Calculated properties

| Crystal | Symmetry | Case | Functional | Remark | Result |
|---|---|---|---|---|---|
| (110)-oriented orthorhombic ordered Ge₀.₅Si₀.₅O₂ surface | C222₁ | 5.1 Å thick | PBE+D3 | - | calculated band gap 4.09 eV |
| rocksalt HfC | - | - | PBE | - | density of states within about 0.2 eV of the Fermi level 0.138 states/eV per atom |
| orthorhombic Pt₄Ru | Immm | - | PET-OMat-S (machine-learned potential) | without LO-TO splitting | highest zone-center phonon frequency 180 cm-1 |
| (112̄0)-oriented rhombohedral TiCuO₂ surface | R3̄m | 7.3 Å thick | PBE | - | work function 3.22 eV |